First-principles data

compound, symmetry, system, functional, remark, result, experimental value
(001)-oriented clinopyroxene magnesium metagermanate surface, C2/c, 5.1 Å slab, PBE, -, mean distance to the nearest neighbour 1.801 Å; distance between the film's outermost nuclei 4.415 Å; shortest distance between two atoms 1.695 Å, -
AlTaCSi, R3m, -, r²SCAN, -, volume 13.1 Å³ per atom, -
Ga2NAs, R3m, -, PET-MAD-S 1.6 (machine-learned potential), -, formation energy 0.05 eV per atom, -
HZO (HfZrO4), I-4m2, "(100) slab, 4.0 Å slab", PBEsol, -, mean distance to the nearest neighbour 1.994 Å; distance between the film's outermost nuclei 3.824 Å; shortest distance between two atoms 1.935 Å, -
chalcopyrite beryllium silicon nitride, -, "C_{N}, substituted fraction x = 1/16", PBEsol, -, net spin moment of the cell 0.999 μB; largest spin moment on one atom 0.316 μB, -
RbGaF4 (rubidium gallium fluoride), -, "slab cut parallel to the (100) plane, ca. 7 Å thick, in the ordered crystal's own setting, outermost F sites occupied by H", PBE, -, electron affinity 1.21 eV, -
chalcopyrite silver gallium sulfide, -, -, HSE06+D3(BJ)-ATM, -, computed smallest direct gap 2.063 eV, band gap 2.7 eV
Ga2Al3P5 (gallium aluminum phosphide), Cm, "Sn_{Ga}, substituted fraction x = 1/6", PBE, -, computed widest gap near the Fermi level 1.560 eV; computed gap between filled and empty levels 0.000 eV, -
Pt3PO4F3, R3, -, PBE, -, lattice constant a 11.57 Å; lattice constant c 4.687 Å, -
A15 niobium-germanium, Pm-3n, "neutral C_{i}, supercell size: 32 atoms, chemical potential limit: Nb-rich", PBEsol, -, formation energy 1.22 eV, -
matlockite-type bismuth oxyiodide, -, "atomically thin sheet, 1 layer thick", GLLB-SC, -, hole mass (harmonic mean over directions) 0.496 m_e, -
ZrSnS2Se2, Pm, -, PBE+D3(BJ), -, volume 23.9 Å³ per atom, -
Cd3S2Se, P3m1, "(11-20) surface, 6.4 Å film", PBE, -, surface energy 0.34 J/m², -
NaAu2, I41/amd, "neutral Au-on-Na antisite, under -0.5% of biaxial strain in the (001) plane, 24-atom cell", PBE, -, mean outward shift of the defect site's first shell of neighbours -0.033 Å; largest shift of a host atom 0.117 Å, -
YBi3Cl12, Im-3m, -, PET-MAD-S 1.6 (machine-learned potential), doubtful: the cell and its end members may not have kept one structure, energy of mixing from BiCl3 and YCl3 in the Pm-3m structure 3.094 meV/atom, -
tungsten (W), -, "slab cut parallel to the (001) plane, ~14 Å thick, outermost W replaced by Nb", LDA, -, density of states within about 0.2 eV of the Fermi level 0.922 states/eV per atom, -
Cd3SSe2, Cm, "neutral V_{Cd} (site 5 of 6), relative to the pure elements, supercell of 24 atoms", PET-OMat-S (machine-learned potential), -, formation energy 3.32 eV, -
TiVO4 (titanium vanadium oxide), Cmcm, -, SevenNet-0 (machine-learned potential), -, bulk modulus 79 GPa, -
(100)-oriented beta-tin surface, I4_1/amd, 8.7 Å slab, r²SCAN+SOC, -, work function 4.29 eV, work function 4.4 eV ((100) face)
TaW, -, "(010) film, about 12 Å thick ({110} on the underlying cubic axes)", PBE, -, work function 4.76 eV, -
RhCoAl2, P4/mmm, -, PET-OMat-S (machine-learned potential), -, bulk modulus 180 GPa, -
Ti4AgCu intermetallic, P4/mmm, "(110) slab, 6.2 Å slab", r²SCAN, doubtful: it includes the strain energy of another functional's geometry, surface energy 2.13 J/m², -
(100)-oriented BaSeS3 surface, P2_1/m, 16.3 Å slab, PBE+D3, doubtful: it includes the strain energy of another functional's geometry, surface energy 0.44 J/m², -
W14TaMo intermetallic, I-42m, -, GFN1-xTB (tight binding), -, volume 17.5 Å³ per atom, -